crystal & symmetry & case & theory & result \\
\hline
lithium ruthenium oxide (LiRuO3) & C2/m & neutral antisite Ru on the Li sublattice, cell size N_atoms = 30 & r2SCAN & mean outward shift of the defect site's first shell of neighbours -0.103 Å; largest shift of a host atom 0.190 Å \\
Ba2PtPd & P21/m & (100) surface, 11.4 Å film & WC & work function 1.72 eV \\